Formula & Symmetry & Case & Functional & Remark & Lowest optical-branch frequency at the BZ center (negative for an imaginary mode) [1/cm] \\
\hline
BaYbMg$_4$Bi$_4$ & C2/m, #12 & - & SevenNet-0 (machine-learned potential) & - & 25.65 \\
InGa$_2$BSb$_4$ & P3m1, #156 & - & DFT (PBE) & - & 29.60 \\
ordered In$_{0.5}$Ga$_{0.5}$N & R$\bar{3}$m, #166 & at 8 GPa & DFT (PBEsol) & - & 140.6 \\
Co2PtNi9 & P4/mmm & - & EAM (force field) & - & 89.59 \\
NdLaAl$_2$Si$_2$ & Imm2, #44 & - & PET-OMat-S (machine-learned potential) & - & 99.97 \\
AgIn & P4/mmm, #123 & - & DFT (LDA) & - & 80.36 \\
ordered W$_{0.5}$Mo$_{0.5}$Se$_2$ & P$\bar{6}$m2, #187 & - & PBE+D3(BJ) & - & 28.77 \\
BaPd$_2$As$_2$ & P4/mmm, #123 & - & PET-OMat-S (machine-learned potential) & doubtful: it relaxed to a cell whose proportions differ from the given one's by over 8% & 77.05 \\